First-principles data

Zr3O2(10-10) (R-3c, rhombohedral) by r2SCAN → E_surf 1.87 J/m²
InAlF4(11-2) (Cc, monoclinic) by r2SCAN → E_surf 0.39 J/m²
Mg2SbN(10-10) (P63/mmc, hexagonal) by r2SCAN → E_surf 0.91 J/m²
Ti2GeO6 (I41/amd), (103) surface by r2SCAN+rVV10 → E_surf 0.96 J/m²
PbBiFeTiO6 (R3), (01-12) surface by r2SCAN+U → E_surf 0.88 J/m²
Mg5In2Ga(001) (I4/mcm, tetragonal) by LDA → E_surf 0.67 J/m²
Be7SiN6(011) (C222, orthorhombic) by r2SCAN → E_surf 1.91 J/m²
platinum(II) sulfide(120) (P42/m, tetragonal) by r2SCAN → E_surf 1.09 J/m²
Na2MgSiS4(100) (I-42m, tetragonal) by r2SCAN+rVV10 → E_surf 0.37 J/m²
Zr3RhIr2In3(10-11) (P-62m, hexagonal) by r2SCAN → E_surf 1.64 J/m²
In8GeO8(100) (Fm-3m, cubic) by PBEsol → E_surf 0.54 J/m²
Ti4Fe5Sb4 (P-43m), (221) surface by r2SCAN → E_surf 1.56 J/m²